Computed values

formula  symmetry  functional  nearest-neighbour La–Rh distance [Å]  nearest-neighbour La–Ge distance [Å]
La5RhGe2  Pbam  r2SCAN meta-GGA  2.84  3.18